BiBa3P (P21/c, monoclinic) | DFT-HSE06 | theoretical electronic band gap 1.11 eV
CuBi2KS4 (Cmc21, orthorhombic) | DFT-r2SCAN | bulk modulus B0 30 GPa
FrAm(SO4)2 (P-1) | DFT-r2SCAN | Am 6d orbital occupancy per atom 1.1 | occupied Am 6d band centre relative to the VBM -5.90 eV | Am 5f orbital occupancy per atom 6.2 | occupied Am 5f band centre relative to the VBM -0.62 eV | S 3p orbital occupancy per atom 1.2 | occupied S 3p band centre relative to the VBM -7.67 eV
Al2Cu2NbTa (Amm2, orthorhombic) | DFT-r2SCAN | Al 3p orbital occupancy per atom 2.5 | mean energy of the filled aluminum 3p states measured from the Fermi level -3.51 eV
AuCs5PoO2 (P4/mmm, tetragonal) | r2SCAN + SOC | SOC-corrected r2SCAN band gap 1.22 eV
LiBiO3 (Pccn) | r2SCAN shifted to the HSE06 gap | refractive index for 589 nm light polarised parallel to the a-axis 2.51 | real part of the refractive index for E ∥ b at 589 nm 2.46 | real part of the refractive index for E ∥ c at 589 nm 2.54
Rb3As2Br9 (P-3m1) | r2SCAN+rVV10 | occupied Br 4p band centre relative to the VBM -2.00 eV
RuCoLa4 (P21/c, monoclinic) | DFT-r2SCAN | plasma energy 2.13 eV | r.m.s. Fermi speed 2.90 ×10⁵ m/s | ρ0 × λ 33.5 ×10⁻¹⁶ Ω m² | lowest free-carrier plasma energy 1.66 eV | Drude plasma energy (maximum over directions) 2.81 eV | ρ × λ (best axis) 20.2 ×10⁻¹⁶ Ω m²
GaIrRh6 (P4/mmm, tetragonal) | DFT-r2SCAN | Rh 4d projected DOS at the Fermi level (states/eV per Rh atom) 0.80 | Ir 5d projected DOS at the Fermi level (states/eV per Ir atom) 1.00 | Ga 4s projected DOS at the Fermi level (states/eV per Ga atom) 0.018 | Ga 4p projected DOS at the Fermi level (states/eV per Ga atom) 0.11
Ba3Pa2As2O5 (I4/mmm) | r2SCAN shifted to the HSE06 gap | ordinary index no at 589 nm (E ⊥ c) 2.79 | real part of the refractive index for E ∥ c at 589 nm 3.16
VAl (Cmmm) | DFT-r2SCAN | electronic DOS at the Fermi energy 0.37 per eV per atom
RbAuUTeSe2 (Cmcm) | r2SCAN+rVV10 | net spin moment 0.00 μ_B/atom
Fe2AlGe (Fm-3m) | DFT-r2SCAN (remark: With all its spins parallel, the crystal lies 15 meV per spin above this order in r2SCAN, which is far less than in the model. So its spins don't follow the model, and none of these values can be relied on) | Néel temperature TN 370 K | T_ord (mean field) 665 K | θCW -1230 K | bandwidth of spin-wave excitations 330 meV | spin-wave velocity vsw (maximum) 73 km/s
InMnIBr2 (P21/m, monoclinic) | DFT-HSE06 | theoretical minimum vertical gap between the valence and conduction bands 2.60 eV | bandgap calculated with spin–orbit coupling (SOC) 2.18 eV
W-phase Zn2MgY | DFT-r2SCAN | elastic constant C11 105 GPa | elastic constant C12 46.2 GPa | elastic constant C44 54.1 GPa
Fr2SiAs2 (Ibam, orthorhombic) | r2SCAN+rVV10 | ΔEf -0.57 eV per atom
CuIr3Y2Ge4 (P-4m2, tetragonal) | DFT-r2SCAN | CIE L* 75 | CIELAB red-green coordinate a* 5 | CIE 1976 b* coordinate 11 | C* (CIELAB color) 12
ZnAuPdHf (F-43m, cubic) | DFT-r2SCAN | wavelength of the reflectance dip 520 nm | reflectance at the dip 29 %
GaAu5Pd6 (Immm, orthorhombic) | DFT-r2SCAN | ρλ product along the least favorable axis 15.0 ×10⁻¹⁶ Ω m²
Y6C3S2 (C2/m, monoclinic) | DFT-r2SCAN | magnetisation μ0M 0.042 T | spin polarization at EF -32 %
In2Ba3 (C2/c, monoclinic) | DFT-r2SCAN | smallest indium–indium separation d_min 2.91 Å | minimum barium–indium bond distance d_min 3.55 Å | smallest barium–barium separation d_min 3.77 Å
Ta2MoCo (Fm-3m) | DFT-r2SCAN | magnetisation μ0M 0.19 T | spin polarization at EF 57 %
Ga3AuPt4Y2 (P-4m2, tetragonal) | DFT-r2SCAN | electronic DOS at the Fermi energy 0.39 per eV per atom
Co2FeTi8 (C2/m, monoclinic), 57Fe Mössbauer spectroscopy | DFT-r2SCAN | δIS (Fe, rel. to α-Fe) -0.47 mm/s | iron quadrupole splitting Δ 0.62 mm/s | EFG Vzz (Fe) 3.69 ×10²¹ V/m² | electric field gradient asymmetry η at the iron nucleus 0.15
RhNdSi3 (I4mm, tetragonal) | DFT-r2SCAN | reflectivity for light of wavelength 450 nm 51 % | reflectivity for light of wavelength 550 nm 55 % | reflectivity for light of wavelength 633 nm 56 % | reflectivity for light of wavelength 650 nm 56 %
Sc3LaTe6 (P21/m, monoclinic) | r2SCAN shifted to the HSE06 gap + SOC | n∞ 3.54 | high-frequency dielectric constant 12.5 | index of refraction at 589 nm 4.01 | long-wavelength refractive-index anisotropy 0.130 | refractive-index anisotropy at 589 nm 0.274 | photon energy at which the direct absorption coefficient reaches 1 μm⁻¹ 0.42 eV
AlFe3Nb2 (P63/mmc, hexagonal) | DFT-r2SCAN | maximum sphere-projected spin moment 2.29 μ_B | E(best non-AM order) − E(best AM order) -262 meV per magnetic atom
Au2PtBa5O (Cmc21, orthorhombic) | DFT-r2SCAN | bulk modulus B0 23 GPa
PbTl2Pt3Ca3 (Amm2, orthorhombic) | DFT-r2SCAN | V/N 23.1 Å^3/atom
Ag3Sr4Li (Pmm2, orthorhombic) | DFT-r2SCAN | abs. cross section per particle volume (small sphere in water, 400–700 nm) 57 μm²/μm³ | abs. cross section per particle volume (small sphere in water, 700–1350 nm) 5.7 μm²/μm³
Al4CaS7 (Pmn21, orthorhombic) | DFT-r2SCAN | average Ca Bader charge 1.60 e | average Al Bader charge 2.35 e | average S Bader charge -1.57 e
AlPd3La3 (Cmcm, orthorhombic) | DFT-r2SCAN | minimum palladium–aluminum bond distance d_min 2.60 Å | smallest palladium–palladium separation d_min 2.90 Å | minimum lanthanum–palladium bond distance d_min 3.09 Å